Simulation summary

Calculations on BaPbGe2O6 (P4/mmm, no. 123) with r2SCAN yield a formation energy of -1.9 eV/atom.
Calculations on SrSnNb2O6 (P4/mmm, no. 123) with LAK (remark: doubtful: it includes the strain energy of another functional's geometry) yield a formation energy of -2.5 eV/atom.
Calculations on Co7FeNi8 (Fmmm, no. 69) with PBE yield a formation energy of 0.0 eV/atom.
With PBE, we obtain for HfTiW2Si4 (Pmm2, no. 25) a formation energy of -0.2 eV/atom.